Calculated properties

| formula | space group | case | method | result |
|---|---|---|---|---|
| Ti5Si2C3 | R-3m | dilute As solute | DFT (r2SCAN) | solution energy of As on the C site 1.75 eV; heat of solution of arsenic on the carbon sublattice at the solubility limit 2.80 eV; misfit volume of substitutional arsenic on the carbon sublattice 13.6 Å3 |
| Zr5Ge3C | P63/mcm | - | DFT (r2SCAN) | calculated VBM–CBM gap 0.00 eV |